First-principles data

At the HSE06 hybrid DFT level, Sr on Hf's site next to W on Hf's site in monoclinic HfO2 (P21/c) (charge +1, spin 1/2, about C1 symmetry, nucleus: Hf with 7 O at 1.97 to 2.56 Å, 2.08 Å from the atom with the most spin) (remark: this charge is never the stable one) shows a spin density integrated over the atom's Voronoi cell of -0.014 electrons, a Ns↑ − Ns↓ in the atom's PAW sphere of -0.001 electrons, a p-projected spin magnetization within the atom's PAW sphere of -0.001 electrons and a d-orbital spin population in the atom's PAW sphere of -0.013 electrons.